Simulation summary

DFT (PBEsol) predicts that In3Al6B2C [C2/m] has a mean distance from C to its 6 nearest neighbours of 2.096 Å and a mean distance from B to its 6 nearest neighbours of 2.156 Å. DFT (r2SCAN) gives Zr5NbB3C2 [C2/m] a mean distance from C to its 6 nearest neighbours of 2.348 Å and a mean distance from B to its 6 nearest neighbours of 2.384 Å. DFT (r2SCAN) predicts that Zr5NbB4C [C2/m] has a mean distance from C to its 6 nearest neighbours of 2.352 Å and a mean distance from B to its 6 nearest neighbours of 2.402 Å. DFT (r2SCAN) gives Zr4Ta2SiC4 [C2/m] a mean distance from C to its 6 nearest neighbours of 2.332 Å and a mean distance from Si to its 6 nearest neighbours of 2.489 Å. DFT (r2SCAN) gives Zr6CN4O [C2] a mean distance from C to its 6 nearest neighbours of 2.260 Å and a mean distance from N to its 6 nearest neighbours of 2.300 Å. DFT (r2SCAN) gives Ti8Al2C3NO2 [Cm] a mean distance from C to its 6 nearest neighbours of 2.088 Å and a mean distance from N to its 6 nearest neighbours of 2.081 Å.